Computed values

formula  space group  case  functional  remark  result
the reaction SiHBr3* → SiHBr2* + Br* on Mo(321)  -  -  rev-vdW-DF2  this method missed its lab check; it probably has a faster way to split; no saddle, as the path falls straight to the products; a reactant or product has no intact minimum; further bonds break past the saddle  energy of the proposed path's top relative to the gas-phase reactant -2.94 eV
cubic AlSc  #221  fluorine in an interstitial position, lowest-energy site, F coordinated by 2 Al and 4 Sc  r²SCAN  -  vibrational energy ħω of F in the fixed host (lowest of three modes) 20 meV; vibrational energy ħω of F in the fixed host (middle of three modes) 26 meV; vibrational energy ħω of F in the fixed host (highest of three modes) 26 meV